Calculated properties

Within PBEsol (partly with r2SCAN force constants) + T-matrix and Boltzmann transport, the Zn interstitial in 3C-silicon carbide in F-43m, No. 216 (defect charge +2, carrier-phonon scattering not included) (remark: the same calculation in r2SCAN missed its lab check on dopants that give free carriers; the defect's scattering is probably a little low; may not be converged in the phonon mesh) is found to have a phonon thermal conductivity at 300 K and a defect density of 1 × 10¹⁷ cm⁻³ of 480 W/(m·K), a lattice thermal conductivity (LTC) with 1 × 10^18 defects/cm^3 at T = 300 K of 457 W/(m·K), a κL at 300 K with 1 × 10¹⁹ defects/cm³ of 359 W/(m·K) and a κL at 300 K with 1 × 10²⁰ defects/cm³ of 189 W/(m·K). Within RPBE//r2SCAN+rVV10, the reaction SiH4(g) → SiH3* + H* (dissociative adsorption) at two neighbouring rebonded atoms at a step's foot (bare Si and bare Si) on otherwise H-passivated Si(001)-2×1 surface with rebonded SB steps (surface supercell of 4.73 nm²) (remark: not checked against measurements) is found to have an adsorption energy prior to reaction, negative for binding of 0.11 eV and a reaction energy with the separated reactants as the zero of energy, to the product of -2.10 eV. An O atom (bonded to 1 In, 1 Ga and 1 Zn; 3.13 Å from the defect) at an O vacancy (charge 0; the missing O was bonded to 1 Ga and 2 Zn; nearest metals Ga at 1.5 Å, Zn at 1.6 Å, Zn at 1.7 Å, Zn at 3.2 Å and Ga at 3.3 Å) in In-Ga-Zn oxide (amorphous, 1:1:2 metal atomic ratio) was studied in DFT-r2SCAN (remark: not checked against measurements; a learned potential made the glass; with the core hole its sign may differ), where its initial-state O 1s core-level binding energy shift relative to the O average in the defect-free film equals -0.18 eV and its O 1s binding energy shift in the initial-state approximation, relative to the same atom without the defect equals -0.13 eV. Within r2SCAN + Landauer transport, Si at the Σ3(110) twist GB in bcc Mo (taking the place of molybdenum atoms, 1.19 solute atoms per square nanometre) (remark: this method missed its lab check on pure metals' clean boundaries; may not be converged) is found to have a change in specific resistance relative to the clean grain boundary of 0.123 fΩ m², an ASR (area-specific resistance) of 0.883 fΩ m², an electron reflection coefficient R (mean) of 50.5 % and a G/A (Landauer) of 0.5723 ×10¹⁵ S/m². the gas-phase reaction Hf(NMe2)3(NEt2) → HfH(NMe2)3 + EtN=CHMe was studied in transition-state theory on ωB97M(2)//PBE0-D3(BJ) (remark: not checked against measurements; the saddle lies below the separated products), where its log10 of the high-pressure-limit rate constant in s⁻¹ at 200 °C equals -5.0, its log10 of the high-pressure-limit rate constant in s⁻¹ at 300 °C equals -1.8 and its log10 of the high-pressure-limit rate constant in s⁻¹ at 400 °C equals 0.4. the gas-phase reaction Ti(NEt2)4 → Ti(NHEt)(NEt2)3 + C2H4 was studied in r2SCAN-D4//PBE0-D3(BJ) (remark: not checked against measurements), where its enthalpy of reaction at 298 K equals 72.8 kJ mol⁻¹. Within optB88-vdW//rev-vdW-DF2, *CH3NHCHCH2 → *CH3NHCCH2 + *H over Co(0001) (remark: not checked against measurements) is found to have a reaction energy for separately adsorbed reactants and products of 0.01 eV. SnCa in Cmcm, No. 63 (structure optimized with r2SCAN, axes chosen so that b > a > c) was studied in DFT-PBEsol, where its ballistic conductance per unit area across the (001) plane equals 0.346 ×10¹⁵ S/m², its ballistic conductance per unit area across the (100) plane equals 0.257 ×10¹⁵ S/m², its ballistic conductance per unit area across the (010) plane equals 0.214 ×10¹⁵ S/m², its ballistic conductance per unit area across the (110) plane equals 0.265 ×10¹⁵ S/m², its ballistic conductance per unit area across the (101) plane equals 0.322 ×10¹⁵ S/m² and its ballistic conductance per unit area across the (011) plane equals 0.331 ×10¹⁵ S/m². hydrogen interstitial (H_i) in low-density amorphous InGaZnO4, density 5.24 g/cc (Zn–H–In bridge in charge state -1, Zn–H 1.83 Å, H–In 1.90 Å, min. H···O separation 2.44 Å) was studied in DFT-r2SCAN (remark: a learned potential made the glass; this method's wavenumbers just missed their lab check), where its wavenumber of the stiffest harmonic H mode equals 1279 cm-1 and its Bader net charge on hydrogen equals -0.47 e. a Ga dangling bond (backed by three N) near the interface of SiO2 on the polar faces of Al0.25Ga0.75N (0.6 Å into the Al0.25Ga0.75N from interface 1, the metal face, (0001), of Al0.25Ga0.75N against SiO2, total charge 0, reaction: Ga• + HCl → Ga-Cl + H) was studied in RPBE (remark: one path at one site in one model; the released atom ends up bonded, not free; an end point may not be fully relaxed; may include a change elsewhere in the stack; more than one step, with one saddle converged; not checked against measurements), where its activation energy of the reverse reaction equals 0.93 eV. Within DFT-r2SCAN, a Be–H defect pair (Be_Ga–H_i) in monoclinic gallium(III) oxide (charge 0, at a 4-fold site of Ga, Cs symmetry, local vibrational mode: the 3rd highest of 3) (remark: its lab check passed, but had no case like this; may lie within the host's longitudinal optical band) is found to have a mode frequency (harmonic) of 857 cm-1. Within DFT-r2SCAN, the 13 O atoms (those within 4 Å of the defect) at an O vacancy (charge 0; the missing O was bonded to 2 In and 2 Zn; nearest metals Zn at 1.6 Å, Zn at 1.7 Å, In at 1.9 Å, In at 2.6 Å and Ga at 3.4 Å) in amorphous In-Ga-Zn oxide (In:Ga:Zn = 2:1:2) (remark: not checked against measurements; a learned potential made the glass) is found to have an average defect-induced change in the initial-state O 1s binding energy of the same atoms of -0.07 eV. Within transition-state theory on r2SCAN+rVV10, the reaction [C2H3O2]* + MoO2Cl2 → Cl* + [C2H3O2]MoO2Cl* at a full inhibitor layer of acetic acid (bound by AcOH → C2H3O2* + ½ H2; 7.4 per nm²) on bare W(110) (1.48 nm² cell, gas at 10 Pa) (remark: not checked against measurements; an unconfirmed saddle; the adsorbed precursor is ionized, so this holds only at about one per cell; the product can fall back, so it assumes a further step that takes 1 s; with estimated vibrations) is found to have a log₁₀ of the net reaction rate per surface site (s⁻¹) at 250 °C, side reactions ignored of -19.7, a log₁₀ of the net reaction rate per surface site (s⁻¹) at 400 °C, side reactions ignored of -18.4 and a log₁₀ of the net reaction rate per surface site (s⁻¹) at 550 °C, side reactions ignored of -17.6. Within r2SCAN+rVV10, polar orthorhombic (Pca21) ZrO2 ((111) film at +3% in-plane biaxial strain, single-domain switching via the tetragonal structure) (remark: the tetragonal structure is no minimum here, so the path may pass by others) is found to have a cell volume per cation at the saddle point of 34.83 Å^3 and a calculated energy gap (at the transition state) of 4.54 eV. Within r2SCAN+rVV10, H substitutional at the S site of freestanding single-layer GaS (remark: such values missed their lab check) is found to have a charge-state transition level (0/1+) referenced to the VBM of 1.27 eV, a donor ionization energy (0/1+) of 1.54 eV, a vacuum-aligned ε(+1/0) of -5.23 eV, an acceptor ionization energy (1-/0) of 1.68 eV, a charge-state transition level (1-/0) under the CBM of 1.12 eV and a vacuum-aligned ε(0/-1) of -4.81 eV. Ti:HfO2 in the antipolar Pbca phase, 12.5 cation% Ti (cell and ions relaxed to zero stress, single Hf28Ti4O64 SQS cell) was studied in HSE06 on r2SCAN+rVV10 geometries (remark: not checked against measurements), where its energy difference from the polar Pca2_1 phase, E − E(Pca2_1) equals -6.2 meV per formula unit.